When the Ir(C2H4)2Cp/N2O thermal ALD process for Ir on Ir(111) (doses: 10 Pa for 2 s then 100 Pa for 10 s, with 5 s purges) is calculated with a mean-field microkinetic model on r²SCAN+rVV10//rev-vdW-DF2 (worse than guessing on published processes) (remark: this model missed its lab check; the model has no sink for the precursor's carbon, so any that stays limits growth; no growth of Ir, with solid C favoured; that may be false, as this functional puts deposition too far uphill; not yet steady), the net Ir growth per cycle (200 °C) is 0.00 atoms/nm².

We ran a mean-field microkinetic model on rev-vdW-DF2 (worse than guessing on published processes) on thermal atomic layer deposition of IrSi on the silicon-terminated IrSi(011) surface (lattice parameters b < a < c) from IrCl(CO)3 followed by SiHCl3 and then H2 (doses: 10 Pa for 2 s then 100 Pa for 10 s then 100 Pa for 10 s, with 5 s purges) (remark: this model missed its lab check; growth from the precursor alone may be false; the model has no sink for the precursor's carbon, so any that stays limits growth; some by-products' volatility is assumed; no growth of IrSi, with solid C favoured; that may be false, as this functional puts deposition too far uphill) and found that its net Ir growth per cycle (100 °C) is 0.00 atoms/nm² and its net Si growth per cycle (100 °C) is 0.00 atoms/nm².